DFT results

| Compound | System | Method | Remark | Energy relative to the adsorbed state O* [eV] |
|---|---|---|---|---|
| interstitial O in the subsurface of Si-terminated ZrSi₂(021) | axes c < a < b, the most weakly bound atom of an adsorbed layer of 9.8 O atoms/nm² (6 per cell), with the others left on the surface, most stable site 2.58 to 5.16 Å deep | rev-vdW-DF2 | this method missed its lab check on pure metals | 1.86 |
| O at a subsurface interstitial site of Si-terminated tetragonal MoSi₂(112) | 9.7 O/nm² adlayer (8 per cell), weakest-bound atom placed in its most stable position 2.15 to 4.3 Å beneath the surface, all others adsorbed | r2SCAN+rVV10 on rescaled rev-vdW-DF2 geometries | the same calculation in rev-vdW-DF2 missed its lab check on pure metals; the layer reconstructs the surface, and other reconstructions may be lower; reference state: metastable, as a structure with another adatom moved lies lower | 4.04 |